First-principles data

Q: What does LDA on r²SCAN+rVV10 geometries give for a shorted capacitor of wurtzite Al0.67Sc0.33N (0001) on Mo(110) and under Ru(0001) (8 cation planes thick, ordered alloy with zigzag chains of the rarer cation, bcc Mo and hcp Ru strained to fit the film, abrupt single-domain model, polarized toward the top interface) (remark: not checked against measurements)?
A: The out-of-plane electric field in the film (negative if it opposes the polarization) is 2.8 MV/cm.

Task: estimate the r²SCAN + harmonic transition-state theory result for oxygen vacancy near the a-HfO₂/a-SiO₂ interface (model 2) (1.2 Å into the amorphous SiO2 from interface 1, total charge 0, reaction: Si-Si + H2 → Si-H + H-Si) (remark: one path at one site in one model; an end point may not be fully relaxed; may include a change elsewhere in the stack; the products have a lower arrangement; only H's modes are counted; no tunnelling; not checked against measurements).
Answer: kinetic isotope effect on the reverse rate, hydrogen over deuterium (at 125 °C) 2.6 and kinetic isotope effect on the reverse rate, hydrogen over deuterium (at 400 °C) 1.9

Task: estimate the r²SCAN+rVV10 result for the reaction F* + SiF3* → SiF4 (ligand's removal by a reducing agent's fragment; following SiF4 → SiF3* + F*; the grafted Si is bonded to one Co of the surface) on bare Co(0001) facet (surface cell area 0.84 nm²) (remark: not checked against measurements; includes a rearrangement after desorption).
Answer: desorption energy of the gaseous product -0.34 eV

Q: What does optB88-vdW//rev-vdW-DF2 give for the reaction Ir(C2H4)2(acac)* → Ir(CH3C(O)CC(CH3)O)(C2H4)2* + H* on Ir(111) precovered with 6.2 CH3 per nm² (1.61 nm² cell, acac: acetylacetonate) (remark: the same calculation in rev-vdW-DF2 missed its lab check on clean surfaces' barriers; it binds differently on the clean surface)?
A: The energy of the transition state less that on the clean surface, both relative to the gas is 2.41 eV.

Q: What does PBEsol ΔSCF on r²SCAN+rVV10 geometries give for an N atom (in C6H18N3Ti; bonded to 2 C and Ti; accepting an H bond from O; one of 3 alike) of the adsorbed product of the step O-H* + Ti(NMe2)4 → O-Ti(NMe2)3* + HNMe2 on hydroxylated hexagonal La2O3(0001), with 10.0 OH per nm² (coverage 0.83 per nm²) (remark: its lab check passed, but had no case like this; one of several forms of this termination; the surface is metastable, as it has a lower form; the product may have lower forms; a little less sure, as it converged slowly)?
A: The core-level N 1s binding energy (from the vacuum level of the adsorbate-free surface, calibrated to one measured line) is 401.40 eV.

Task: estimate the harmonic transition-state theory on optB88-vdW//rev-vdW-DF2 result for the reaction (CH3)2NNH2* → CH3N(CH2)NH2* + H* on Ru(0001) precovered with 1.9 (MeCp) per nm² (1.59 nm² cell) (remark: the same calculation in rev-vdW-DF2 missed its lab check on clean surfaces' barriers; may be too fast, as any rise to the separated fragments isn't counted).
Answer: log10 of the forward rate constant in s⁻¹ (200 °C) 6.6, log10 of the forward rate constant in s⁻¹ (300 °C) 7.7 and log10 of the forward rate constant in s⁻¹ (400 °C) 8.4

Task: estimate the HISS + one-dimensional multiphonon theory with HSE06 coupling result for indium-site rhenium (Re_In) in bixbyite In₂O₃ (space group Ia-3) (In sublattice position coordinated by 6 O atoms, mean separation 2.19 Å, total spin magnetization 0 μB (charge state +4), 1 μB (charge state +3)) (remark: other routes probably dominate; depends on where the coupling is taken; such values missed their lab check badly, and real capture can be far faster).
Answer: direct multiphonon capture cross-section at 300 K (electron capture at charge +4) 2.9e-23 cm²

Q: What does rev-vdW-DF2//r²SCAN+rVV10 give for the etch step (*N)2(*NH)SiCl + HF(g) → (*N)(*NH)SiClF + *NH (HF breaking the Si-N back bond (to *N)) on Cl/NH-terminated β-Si₃N₄(0001) (6.0 Cl/nm², 6.0 NH/nm²) (1.50 nm² supercell) (remark: r2SCAN+rVV10 missed its lab check on barriers; a higher saddle may lie on the way)?
A: The activation barrier (from the adsorbed state) is 1.55 eV, the transition-state energy (relative to the separated reactants) is 1.40 eV and the reverse barrier is 1.27 eV.

Q: What does r²SCAN+rVV10 give for a surface Ge atom (bonded to 3 Ge, and to Cl of the adsorbate; 1.7 Å below the adsorbate-free surface's top heavy atom) beside reacted ZrCl4 (split into Cl3HOZr (with OH from the slab, on O) and Cl (on Ge)) on Ge(100)-(2×1) with every dimer capped by one OH and one H, the OH groups aligned on one side of the row (surface concentration Γ = 0.78 nm⁻²) (remark: other products may be lower)?
A: The shortest bond length Ge-Ge is 2.44 Å, the longest bond length Ge-Ge is 2.50 Å and the bond length Ge-Cl (to the adsorbate) is 2.21 Å.

Q: What does r²SCAN+rVV10 give for the etch step XeF2(g) → 2 F (each on 1 Ti) + Xe (near the surface, with no covalent bond to it) (XeF2 breaking its Xe-F bond) on bare TiN(100) surface (surface unit cell of 1.16 nm²) (remark: not checked against measurements; no saddle was found)?
A: The activation barrier (from the start of the path) is 0.00 eV.

Q: What does DFT-r2SCAN give for an O atom (bonded to 1 Ga and 3 Zn; 3.95 Å from the defect) at interstitial H (charge +1; as a hydroxyl; nearest metals Zn at 2.4 Å, Zn at 2.5 Å, Ga at 2.6 Å, Zn at 2.7 Å and Ga at 3.0 Å) in amorphous GaZnO_x (Ga/Zn = 2/1) (remark: such values missed their lab check; a learned potential made the glass; includes a lasting rearrangement of the glass)?
A: The quadrupole coupling C_Q of ¹⁷O is -3.20 MHz and the field-gradient asymmetry η is 0.57.

Task: estimate the DFT-r2SCAN result for a Zn atom (bonded to 4 O; 3.24 Å from the defect) at an O vacancy holding one H (charge +1; as H on metal; the missing O was bonded to 4 Zn; nearest metals Zn at 1.9 Å, Zn at 2.0 Å, Zn at 2.0 Å, Zn at 2.6 Å and In at 3.0 Å) in amorphous InZnO_x (In/Zn = 1/5) (remark: such values missed their lab check; a learned potential made the glass; the sign means little, as η is near 1).
Answer: quadrupole coupling C_Q of ⁶⁷Zn -15.6 MHz and field-gradient asymmetry η 0.93

Q: What does PBEsol on HSE06 geometries give for interstitial C (charge +1; spin moment 1 μB; 6.8 Å into the 4H-SiC from the interface at the Si face (0001) of 4H-SiC; nearest its centre are C at 0.0 Å, C at 1.3 Å and Si at 1.8 Å) in a stack of SiO2 on the polar faces of 4H-SiC (remark: atoms' shifts narrowly missed their lab check; one small model of the interface)?
A: The initial-state Si 2p binding-energy shift caused by the defect (mean over 2 atoms 3.1 Å from the defect's centre) is 0.37 eV, the initial-state C 1s binding-energy shift caused by the defect (mean over 3 atoms 3.1 Å from the defect's centre) is 0.57 eV, the initial-state C 1s binding-energy shift caused by the defect (one atom 3.2 Å from the defect's centre) is 0.61 eV and the initial-state Si 2p binding-energy shift caused by the defect (one atom 3.4 Å from the defect's centre) is 0.41 eV.

Q: What does r²SCAN+rVV10 give for tin cluster (n = 2) on a bare TaC(100) substrate (lowest-energy structure lying parallel to the surface)?
A: The shortest Sn-Sn distance within the cluster is 3.10 Å, the shortest distance to a surface C atom is 2.24 Å, the net Bader charge on the cluster is 0.22 e, the net Hirshfeld spin moment on the cluster is 0.0 μB and the adhesion energy against the free cluster frozen in this shape (positive if bound) is 5.23 eV.

Q: What does HSE06 on r²SCAN geometries give for an O atom (bonded to 3 In and 1 Ga at 1.87 to 2.56 Å) in a-InGaZnO (In:Ga:Zn = 10:1:1) (non-defective cell, melt-quench realization 6) (remark: such values missed their lab check; a learned potential made the glass)?
A: The quadrupole coupling C_Q of ¹⁷O is 3.57 MHz.

Q: What does DFT-r2SCAN give for aluminum-site tantalum (Ta_Al) in wurtzite AlN (space group P6₃mc) (M_tot = 0 μ_B at q = +2, M_tot = 1 μ_B at q = +1) (remark: such barriers missed their lab check, and real ones can be far lower)?
A: The Marcus capture barrier (electron capture at charge +2) is 0.49 eV, the classical capture barrier from the configuration-coordinate curves (hole capture at charge +1) is 1.42 eV and the Marcus capture barrier (hole capture at charge +1) is 1.33 eV.